Simulation summary

crystal & space group & system & functional & remark & result & observed \\
\hline
H-saturated diamond(111) at one H per top C atom & - & reaction C-H* + ZnEt2 → C-ZnEt* + C2H6 (ligand exchange on a hydrogen-ended surface), 0.88 nm² slab cell & ωB97M-V//r2SCAN+rVV10 & not checked against measurements & activation energy from the adsorbed state 2.94 eV; energy of the transition state above the separated reactants 2.38 eV; reverse reaction barrier relative to the adsorbed product state 2.89 eV; overall reaction barrier, maximum energy rise from any state to a subsequent state, including product desorption 2.94 eV & - \\
the reaction 7/2 Ti(N(CH3)2)2Cl2(g) + 1/2 Si2Cl6(g) → TiSi(s) + 5/2 TiCl4(g) + 7 CH3NCH2(g) + 7/2 H2(g) & - & - & RPBE//rev-vdW-DF2 & this method missed its lab check, putting depositions too far uphill & reaction energy from total electronic energies 8.44 eV; free energy change of the reaction at 200 °C, 1 bar of each gas 1.31 eV; free energy change of the reaction at 300 °C, 1 bar of each gas 0.09 eV; free energy change of the reaction at 400 °C, 1 bar of each gas -1.13 eV & - \\
In$_2$O$_3$ in the amorphous state & - & In atom (bonded to 6 O; 3.38 Å from the defect) at interstitial H (charge -1; as a hydroxyl; nearest metals In at 2.3 Å, In at 2.6 Å, In at 2.7 Å, In at 2.9 Å and In at 3.0 Å) & HSE06 on r2SCAN geometries & such values missed their lab check, which had only other elements; a learned potential made the glass; metals trap two of the electrons, and in HSE06 such forms are almost never as stable as charge +1; includes a lasting rearrangement of the glass & ¹¹⁵In C_Q 157 MHz & - \\
GaAs (110) surface, bare before adsorption, with 13.3 × 10¹⁴ F atoms/cm² adsorbed & - & reaction F(g) → F(surface), lateral cell area of 1.35 nm² & RPBE//r2SCAN+rVV10 & r2SCAN+rVV10 missed its lab check on metals; a rebuilt layer, which a real surface needn't reach & mean differential reaction energy over the range from zero to this coverage -4.01 eV & - \\
monoclinic zirconia & - & nitrogen–silicon defect pair (N$_{O}$–Si$_{Zr}$), charge 0, spin 1/2, on the O site with 4 Zr at a mean 2.21 Å, about C1 symmetry, nucleus: Si with 3 O at 1.65 to 1.70 Å and 1 N at 1.77 Å, part of the defect, 1.77 Å from the atom with the most spin & DD-PBE0 on HSE06 geometries & this charge is never the stable one; the isotropic part lacks core polarization & isotropic ²⁹Si hyperfine parameter A$_{iso}$ 37.8 MHz; b(²⁹Si) (A∥ = a + 2b) 0.96 MHz & - \\
the reaction Rh(C2H4)2(acac)(g) + 43/6 O3(g) → Rh(s) + 7 CO2(g) + 2 CO(g) + 15/2 H2O(g) & - & acac: acetylacetonate & ωB97M-V with measured sublimation enthalpies & this method missed its lab check & Δ$_r$H(298 K) -59.77 eV & - \\
w-aluminum nitride & - & oxygen interstitial defect (O$_{i}$), μ$_{tot}$(q = +1) = 1 μB, μ$_{tot}$(q = 0) = 0 μB & HISS & the same atoms are lower as another defect; such values missed their lab check & E$_{rel}$ (q = +1, from the q = 0 geometry) 1.66 eV; Huang-Rhys parameter for charge state +1, from the relaxed geometry of charge state 0 36; ħΩ (charge +1, +1/0 configuration coordinate) 43 meV; E$_{rel}$ (q = 0, from the q = +1 geometry) 1.40 eV; Huang-Rhys parameter for charge state 0, from the relaxed geometry of charge state +1 24; ħΩ (charge 0, +1/0 configuration coordinate) 53 meV & - \\
α-quartz silica & #154 & fluorine–magnesium defect pair (F$_{O}$–Mg$_{Si}$), μ$_{tot}$(q = +2) = 1 μB, μ$_{tot}$(q = +1) = 0 μB & hybrid DFT (HSE06) & it has rearranged away from the named sites; such values missed their lab check & ħΩ (charge +2, +2/+1 configuration coordinate) 37 meV; E$_{rel}$ (q = +1, from the q = +2 geometry) 1.65 eV; Huang-Rhys parameter for charge state +1, from the relaxed geometry of charge state +2 32; ħΩ (charge +1, +2/+1 configuration coordinate) 44 meV; emission linewidth at 0 K for electron capture by the +2 charge state 0.73 eV & - \\
diffusion of the pair of substitutional Cl and a vacancy on Al sites along the Σ5 (310)[001] symmetric tilt grain boundary in CsCl-type NiAl & - & - & DFT-PBEsol & not checked against measurements; a lower path may exist & migration barrier along [001] 1.40 eV & - \\
amorphous In-Ga oxide (In:Ga = 2:1) & - & O atom (bonded to 2 In and 1 Ga; 2.76 Å from the defect) at an O vacancy holding one H (charge -1; as H on metal; the missing O was bonded to 1 In and 2 Ga; nearest metals In at 1.5 Å, Ga at 2.1 Å, Ga at 2.1 Å, In at 3.2 Å and Ga at 3.4 Å) & DFT (r2SCAN) & such values missed their lab check; a learned potential made the glass; the structure isn't a minimum in HSE06; it may ionize in a larger cell; metals trap two of the electrons, and in HSE06 such forms are almost never as stable as charge +1 & C_Q(¹⁷O) 5.21 MHz; asymmetry η$_Q$ of the quadrupole coupling tensor 0.32 & - \\
polar orthorhombic (Pca21) Hf$_{0.5}$Zr$_{0.5}$O$_2$ with Sr on 3.12% of the cation sites and compensating vacancies on 1.56% of the O sites & - & (001)-oriented film at 0% epitaxial strain, biaxial, one Zr$_{16}$Hf$_{15}$SrO$_{63}$ special quasirandom structure, uniform switching in which polar layers become spacers and vice versa & DFT-PBEsol & not checked against measurements & polarization switching barrier 56.0 meV per formula unit; energy difference between the reversed and initial states at fixed dopant positions 19.7 meV per formula unit; P$_s$ along c (ΔP/2) 49.7 μC/cm² & - \\
the gas-phase protolysis InClI2 + HI → InI3 + HCl & - & - & ωB97M-V//ωB97X-D3(BJ) & this method missed its lab check on activation energies & ΔH‡ (298 K, singlet path, vs. separated reactants) -8.6 kJ mol⁻¹ & - \\
amorphous Ga-Zn oxide (Ga:Zn = 2:1) & - & O atom (neighbours Ga at 1.91 Å (which has 4 O), Ga at 1.97 Å (4 O), Ga at 2.09 Å (5 O), Zn at 2.25 Å (4 O); 2.0 Å from the defect) at an O vacancy (charge +2; the missing O was bonded to 2 Ga and 1 Zn; nearest metals Zn at 1.9 Å, Ga at 1.9 Å, Ga at 3.0 Å, Zn at 3.3 Å and Ga at 3.5 Å) & DFT (r2SCAN) & not checked against measurements; a learned potential made the glass; without the cell's charged background, about 0.2 eV higher per unit of positive charge; with the core hole its sign may differ & O 1s binding energy shift in the initial-state approximation, relative to the O mean in the pristine film 1.30 eV; change in the atom's initial-state O 1s binding energy on introducing the defect 1.39 eV & - \\
hydroxylated α-Al2O3(0001), with 5.1 terminal OH and 5.1 bridging OH per nm² & - & C atom (in C3H9Si; bonded to 3 H and Si; one of 3 alike) of the adsorbed product of the step O-H* + SiMe3(NMe2) → O-SiMe3* + HNMe2, coverage 0.73 per nm² & r2SCAN ΔSCF on r2SCAN+rVV10 geometries & its lab check passed, but had no case like this; the product may have lower forms & BE(C 1s) relative to E$_{vac}$ of the surface prior to adsorption (single-line experimental calibration) 289.27 eV & - \\
hydroxylated anatase TiO$_2$ (001) facet with 4.7 singly coordinated OH groups per nm² & - & surface O atom (bonded to H and 2 Ti; 1.1 Å below the adsorbate-free surface's top heavy atom) beside the adsorbed product of the step O-H* + TiCl4 → O-TiCl3* + HCl, θ = 0.78 nm⁻² & r2SCAN+rVV10 & the real surface's full reconstruction is left out; the product may have lower forms & length of the O–H bond 0.97 Å; d$_{min}$(O–Ti) 1.93 Å; d$_{max}$(O–Ti) 2.21 Å & - \\
reaction Ni(iPr-amd)2(g) + 2 SiH2I2(g) → NiSi2(s) + 2 CH3CH(CH3)NCHCH3(g) + 2 C2H2(g) + 2 HCN(g) + 3 H2(g) + 4 HI(g) & - & iPr-amd: N,N'-diisopropylacetamidinate & r2SCAN+rVV10//rev-vdW-DF2 & this method missed its lab check, putting depositions too far uphill & reaction energy from total electronic energies 11.78 eV; free energy change of the reaction at 200 °C, 1 bar of each gas 3.43 eV; free energy change of the reaction at 300 °C, 1 bar of each gas 1.97 eV; free energy change of the reaction at 400 °C, 1 bar of each gas 0.50 eV & - \\
amorphous multicomponent oxide with In, Ga and Zn cations in a mole ratio of 1:4:1 & - & O atom (bonded to 3 Ga; 2.30 Å from the defect) at an O vacancy with one H 2.0 Å away (charge -1; as H on metal; the missing O was bonded to 1 In and 2 Ga; the metals nearest to the vacant site are Ga at 1.5 Å, In at 1.6 Å, Ga at 2.3 Å, Ga at 3.3 Å and Zn at 3.6 Å) & HSE06 on r2SCAN geometries & such values missed their lab check; a learned potential made the glass; metals trap two of the electrons, and in HSE06 such forms are almost never as stable as charge +1 & C_Q(¹⁷O) 7.35 MHz & - \\
tetragonal InAlP$_2$ & #115 & strontium substitutional on aluminum (Sr$_{Al}$) & DFT (r2SCAN) & - & nearest-neighbour distance d$_{NN}$ of Sr (neighbour: P), charge 0 2.81 Å; off-centre displacement of the Sr atom at charge 0 0.52 Å; nearest-neighbour distance d$_{NN}$ of Sr (neighbour: P), charge -1 2.82 Å; off-centre displacement of the Sr atom at charge -1 0.05 Å & - \\
reaction Ru(chd)(CO)3* → Ru(cyclo[CH2CHCHCHCHCH])(CO)3* + H* on Al-terminated RuAl(100) precovered with 22.3 Ru per nm² & - & 1.61 nm² cell, chd: 1,3-cyclohexadiene & RPBE//rev-vdW-DF2 & the surface itself rearranges; may include the slab's own magnetism; the layer rearranges into a higher form than its reference, and a lower one may exist; an adsorbate's ring lies on the surface, and has nearly left its metal; it may split as it lands; the program warned about an electronic state; the search may have missed a lower arrangement of the layer; further bonds break past the saddle & activation energy from the adsorbed reactant 0.56 eV & - \\
the reaction CH3CH2I* → C2H5* + I* on Ru(0001) precovered with 9.8 O per nm² & - & 1.02 nm² cell & r2SCAN+rVV10//rev-vdW-DF2 & the same calculation in rev-vdW-DF2 missed its lab check on clean surfaces' barriers; a structure isn't fully relaxed & activation energy from the adsorbed reactant 0.55 eV; ΔΔE_TS (covered − clean, each vs. gas phase) 0.61 eV & - \\
h-boron nitride & - & silicon substitutional on boron (Si$_{B}$), at the measured lattice, charge 0, spin 1/2, about C3v symmetry, nucleus: N with 3 B at 1.45 Å, 3.08 Å from the atom with the most spin & r2SCAN on HSE06 geometries & in a test radical the isotropic part was over 25% off the all-electron value & a$_{iso}$(¹⁴N) 18.1 MHz; ¹⁴N anisotropic hyperfine constant b (A∥ = a + 2b) 3.94 MHz & - \\
gas-phase dissociation La(NH2)(NMe2)2⁺ → La(NMe2)2 + NH2⁺ & - & - & ωB97M-V//ωB97X-D3(BJ) & not checked against measurements & energy of dissociation at 0 K 8.52 eV & - \\
wurtzite gallium nitride & #186 & silicon–vacancy defect pair (Si$_{Ga}$–V$_{Ga}$), μ$_{tot}$(q = +1) = 1 μB, μ$_{tot}$(q = 0) = 2 μB & HISS & the spin is unsure; may be a broken-symmetry spin state; such values missed their lab check & emission linewidth at 0 K for electron capture by the +1 charge state 0.43 eV; emission linewidth at 0 K for hole capture by the 0 charge state 0.44 eV & - \\
V_Ga near the SiO$_2$/GaN(1$\bar{1}$00) interface & - & 6.3 Å into the GaN from interface 1, at a site bonded to 4 N, Fermi level at the VBM of GaN, against α-Ga & HISS & one site in one model; a broken-symmetry spin state; a hybrid's energy for a metal is a doubtful reference; not checked against measurements & formation energy (q = +1) 6.70 eV & - \\
Si(110), with one H on each top Si atom, then modified (H replaced by F: 4.8 per nm²) & - & recoil ejection of SiF from the surface, kick along the outward normal to the group SiF as a whole, which has 3 Si-Si bonds to the surface and whose Si lies 1.29 Å below the highest atom, 1.25 nm² cell at 0 K, one trajectory after a recoil of 9.502 eV & r2SCAN molecular dynamics & - & peak restoring force on the SiF group 4.15 eV/Å; outward normal displacement Δz of SiF at the force maximum 1.32 Å; ejection angle from the surface normal as the SiF clears the surface 45 °; E$_{trans}$,∥(SiF) on clearing the surface 0.43 eV; kinetic energy of the SiF group about its centre of mass as it comes free 0.49 eV; kinetic energy of the substrate when the SiF group clears the surface 0.83 eV & - \\
decomposition of Si$_2$Cl$_6$* into SiCl$_2$SiCl$_3$* and Cl* over Si-terminated C54 TiSi$_2$(111) with CH$_3$ preadsorbed at 8.8 × 10¹⁴ cm⁻² & - & simulation cell of 1.36 nm² in the surface plane & RPBE//rev-vdW-DF2 & the surface itself rearranges; may include a further rebuilding of the surface; the barrier may be too low, as DFT didn't follow the whole path; the reactant is unbound in this method, so this means little & activation energy from the adsorbed reactant 2.50 eV & - \\
gaseous Pt(CO)2(NMe3) & - & name: dicarbonyl(trimethylamine)platinum & binary-encounter-Bethe (BEB) theory on Hartree-Fock orbitals with an ωB97M-V threshold & not checked against measurements & total electron impact ionisation cross-section at 50 eV 19.7 Å²; total electron impact ionisation cross-section at 70 eV 21.4 Å²; total electron impact ionisation cross-section at 100 eV 21.4 Å²; total electron impact ionisation cross-section at 200 eV 17.6 Å²; total electron impact ionisation cross-section at 500 eV 10.7 Å²; total electron impact ionisation cross-section at 1000 eV 6.56 Å² & - \\
bimolecular gas-phase exchange NiHCl + BH$_3$ → NiH$_2$ + BH$_2$Cl & - & - & ωB97X-D3(BJ) & a ground state's spin is unsure & entropy change of the reaction at 298 K and 1 bar 1.9 J/(mol K); ZPE correction to ΔH$_{rxn}$ -3.7 kJ mol⁻¹ & - \\
CoSi2 & Fm-3m & - & DFT (r2SCAN) & - & lattice constant a 5.314 Å & a = 5.37 Å (CaF2 type) \\
the aqueous conversion of [Zr(C5H7O2)2(OH)2] (octahedral, singlet, ligand bound by 4 carbonyl O) to [Zr(C5H7O2)2(OH)2(H2O)] (pentagonal bipyramidal, singlet, ligand bound by 4 carbonyl O) & - & balanced by liquid water; ligand, in any protonation state: acetylacetonate & ωB97M-V/SMD//B3LYP-D4 with 12 explicit outer waters and a learned potential's vibrations & not checked against measurements; unsure by about 10 kJ/mol & ΔG⦵ at 25 °C 0.0 kJ mol⁻¹ & - \\
GaAs:Hg (F-43m, [Hg] = 1.4×10²¹ cm⁻³, 6.25% of the Ga sublattice) & - & neutral dopants arranged periodically, fixed undoped r2SCAN cell, without spin-orbit interaction & DFT (r2SCAN) & not checked against measurements & Fermi level depth below the valence band maximum (undoped host, rigid-band approximation, same hole concentration) 0.348 eV; g(E$_F$) of the undoped host in the rigid-band model at equal hole concentration 6.4e+21 per eV per cm³ & - \\
F transfer to the surface (MoF$_5$* → MoF$_4$* + F*) on the Si-terminated (112) slab of tetragonal MoSi$_2$ with a preadsorbed Cl layer of 6.5 atoms nm⁻² & - & simulation cell of 1.24 nm² in the surface plane & optB88-vdW//rev-vdW-DF2 & the same calculation in rev-vdW-DF2 missed its lab check on clean surfaces' barriers; the surface itself rearranges; the layer rearranges into a higher form than its reference, and a lower one may exist; may include a further rebuilding of the surface & activation energy from the adsorbed reactant 0.52 eV; E$_{TS}$ relative to the gas-phase reactant -0.84 eV & - \\